Simulation summary

Q: What does r2SCAN meta-GGA give for a Ru_Nb center in R-niobium pentoxide (12.5% Ru substitution)?
A: The a is 12.84 Å, the b-axis lattice constant is 3.829 Å, the c-axis lattice parameter is 3.945 Å, the average distance from the dopant site to its 6 nearest neighbors is 1.956 Å and the change in cell volume per atom is -1.115 %.

Task: estimate the optB88-vdW result for a neutral Cu_i center in ordered Na0.75Li0.25I [P-43m] (32-atom supercell).
Answer: net spin magnetic moment per cell 1 μB and maximum spin magnetic moment on a single atom 0.492 μB

Task: estimate the PET-OMat-S (machine-learned potential) result for Co3Au [Pm-3m].
Answer: atomic volume 12.7 Å³ per atom

Q: What does DFT (PBE) give for Zr4Co4Bi3Sb (zirconium cobalt bismuth antimonide) [P-43m]?
A: The refractive index difference ne − no is 0.000.

Q: What does r2SCAN meta-GGA give for the (100) face of YSc2InN4 (yttrium scandium indium nitride) [I4/mmm] (4.6-Å-thick slab)?
A: The E_vac − E_VBM is 3.58 eV.

Q: What does DFT (PBE) give for a neutral Ta vacancy in a sheet of TaWSe4 (36-atom cell) (remark: doubtful)?
A: The D(E) averaged from about 0.4 eV below to about 0.4 eV above EF is 0.493 states/eV per atom.

Q: What does LAK give for a sheet of CdTiCl6 [C2] (1 layer)?
A: The calculated band gap is 2.48 eV.

Q: What does PET-MAD-S 1.6 (machine-learned potential) give for the (100) face of Nb-Mo compound NbMo2 [Fmmm] (6.4-Å-thick slab) (remark: doubtful: the cells may differ in a second way, such as a distortion that only some of them made, so their differences needn't come from the stated change)?
A: The surface energy σ is 3.16 J/m^2.